Calculated properties

Q: What does r2SCAN+rVV10 with HSE06 band edges give for the hexagonal LaCu2 (10-11)/tetragonal BaTiO3 (110) interface (remark: this method failed a lab check: a barrier's change between two metals on one substrate)?
A: The electron Schottky barrier is 0.0515 eV and the hole Schottky barrier is 3.23 eV.

Task: estimate the r²SCAN result for amorphous Si0.7Be0.3O1.7 on GaN (remark: a learned potential made the glass).
Answer: ρ (insulator) 2.25 g/cc and electronic dielectric constant of the gate insulator 2.23